First-principles data

## trigonal Ta2Zr13Hf9N24 (space group P3, No. 143), far pair
GGA-PBEsol results
density of electronic states g(E) within roughly 0.4 eV on either side of the Fermi level: 0.271 states/eV per atom

## tetragonal Ga12TiY3 (space group P4/mmm, No. 123), neutral Ga_i center, 32-atom cell
SCAN+rVV10 results
density of electronic states g(E) within roughly 0.4 eV on either side of the Fermi level: 0.382 states/eV per atom

## fcc Ag, Al_Ag center, 1 in 27
WC results
remark: doubtful
density of electronic states g(E) within roughly 0.4 eV on either side of the Fermi level: 0.319 states/eV per atom

## tetragonal Ni5AgTe8 (space group I-4m2, No. 119), neutral V_Te center (next to 1 Ag and 3 Ni), 28-atom cell
LDA results
density of electronic states g(E) within roughly 0.4 eV on either side of the Fermi level: 0.624 states/eV per atom

## hexagonal InNi3 (space group P6_3/mmc, No. 194)
WC results
density of electronic states g(E) within roughly 0.4 eV on either side of the Fermi level: 1.169 states/eV per atom
spin polarisation near the Fermi level: -19.40 %
highest spin magnetic moment among all atomic sites: 0.165 Bohr magnetons

## trigonal HfTi2CN2 (space group P-3m1, No. 164), Zr_Hf center, 25% Zr
r²SCAN results
density of electronic states g(E) within roughly 0.4 eV on either side of the Fermi level: 0.329 states/eV per atom

## monoclinic Bi4Sn2In5 (space group P2/m, No. 10), neutral V_Sn center, 33-atom cell
HSE results
remark: doubtful
density of electronic states g(E) within roughly 0.4 eV on either side of the Fermi level: 0.422 states/eV per atom

## tetragonal Ru2TaHf3 (space group P4/mmm, No. 123), W_Hf center (13-fold site), 1 in 12
GGA-PBEsol results
density of electronic states g(E) within roughly 0.4 eV on either side of the Fermi level: 0.614 states/eV per atom

## monoclinic SnSc4GeSe2 (space group P2/m, No. 10)
HSE results
density of electronic states g(E) within roughly 0.4 eV on either side of the Fermi level: 0.223 states/eV per atom

## Ni4Ag3In3 (space group P-3m1), neutral Ag vacancy (11-fold site), 30-atom cell
TM results
density of electronic states g(E) within roughly 0.4 eV on either side of the Fermi level: 0.616 states/eV per atom

## tetragonal CoRuY2Si2 (space group P-4m2, No. 115), neutral Si_Co center, 24-atom cell
r²SCAN results
density of electronic states g(E) within roughly 0.4 eV on either side of the Fermi level: 0.601 states/eV per atom

## Fe5Si (space group P4/mmm), Pb substituting for Si, 1 in 4
r²SCAN results
density of electronic states g(E) within roughly 0.4 eV on either side of the Fermi level: 0.684 states/eV per atom
spin polarisation near the Fermi level: -47.78 %
total spin moment ms of the cell: 47.22 Bohr magnetons
highest spin magnetic moment among all atomic sites: 2.697 Bohr magnetons

## rhombohedral PdY2Se (space group R-3m, No. 166), Cl_Se center, 1 in 7
GGA-PBEsol results
remark: doubtful: this method may have relaxed the cell to another structure than the given one
density of electronic states g(E) within roughly 0.4 eV on either side of the Fermi level: 0.630 states/eV per atom

## WPt6Zn (space group P4/mmm), neutral Pt-on-Zn antisite, 32-atom cell
HSE results
density of electronic states g(E) within roughly 0.4 eV on either side of the Fermi level: 0.447 states/eV per atom

## trigonal Bi2PdY6 (space group P31m, No. 157), neutral V_Y center (11-fold site), 27-atom cell
HSE results
density of electronic states g(E) within roughly 0.4 eV on either side of the Fermi level: 0.859 states/eV per atom

## hexagonal FeMnGe (space group P-62m, No. 189)
AM05 results
density of electronic states g(E) within roughly 0.4 eV on either side of the Fermi level: 0.830 states/eV per atom
spin polarisation near the Fermi level: -15.19 %
highest spin magnetic moment among all atomic sites: 2.910 Bohr magnetons